[DD-PBE0 on HSE06 geometries] beta-Si3N4 in P63/m, Mn on Si's site, charge 0, spin 3/2, about Cs symmetry, nucleus: N with 2 Si at 1.69 to 1.72 Å and 1 Mn at 1.85 Å, 1.85 Å from the atom with the most spin, mean of 2 alike: isotropic ¹⁴N hyperfine coupling a = 2.00 MHz, axial ¹⁴N hyperfine coupling b (A∥ = a + 2b) = 0.82 MHz, quadrupole coupling eQVzz/h of ¹⁴N = -1.18 MHz, net spin on the atom (in its Voronoi cell) = 0.061 electrons